DFT results

Within HSE06, monoclinic C<sub>4</sub>H<sub>2</sub>N<sub>5</sub>NaO in P2<sub>1</sub>/c is found to have a theoretical min. direct gap of 5.13 eV and a theoretical band gap with SOC of 5.05 eV.
monoclinic I<sub>5</sub>In<sub>2</sub>K<sub>3</sub> in C2/m was studied in r2SCAN+rVV10, where its average Bader volume per K atom equals 22.8 Å3, its average Bader volume per In atom equals 33.1 Å3 and its average Bader volume per I atom equals 57.8 Å3.
Within r2SCAN, tetragonal F<sub>4</sub>LiTl in I4<sub>1</sub>/a is found to have a density of states effective mass for electrons of 0.57 m_0, a CB effective density of states at room temperature of 1.1e+19 per cm³, an energy separation to the next conduction band of 2.68 eV, a hole eff. mass of 8.9 m_0, a valence-band density-of-states effective mass of 26 m_0 and an effective density of states in the valence band at room temperature of 3.4e+21 per cm³.
Within r2SCAN, monoclinic Si<sub>2</sub>TiZr in P2<sub>1</sub>/m is found to have a Ti quadrupolar coupling constant C<sub>Q</sub> (absolute value) of 2.06 MHz and a highest pure quadrupole resonance frequency of titanium of 0.399 MHz.
beta-P<sub>2</sub>Zn was studied in r2SCAN, where its stiffness matrix element C<sub>44</sub> equals 34.0 GPa, its stiffness matrix element C<sub>55</sub> equals 54.0 GPa, its stiffness matrix element C<sub>66</sub> equals 57.8 GPa, its stiffness matrix element C<sub>15</sub> equals -5.7 GPa, its stiffness matrix element C<sub>25</sub> equals 7.2 GPa and its stiffness matrix element C<sub>35</sub> equals 1.7 GPa.
Within r2SCAN, Mn6NiPdN2 in P4/mmm is found to have a J<sub>s</sub> of 0.027 T and a spin polarisation P(E<sub>F</sub>) of -2 %.
monoclinic Al<sub>3</sub>Cu<sub>7</sub>Y<sub>2</sub> in P2/m was studied in r2SCAN, where its abs. cross section per particle volume (small sphere in water, 400–700 nm) equals 25 μm²/μm³ and its abs. cross section per particle volume (small sphere in water, 700–1350 nm) equals 4.7 μm²/μm³.
ZrTi2Te4 in C2/m was studied in r2SCAN+rVV10, where its minimum titanium–tellurium bond distance d<sub>min</sub> equals 2.74 Å and its minimum zirconium–tellurium bond distance d<sub>min</sub> equals 2.89 Å.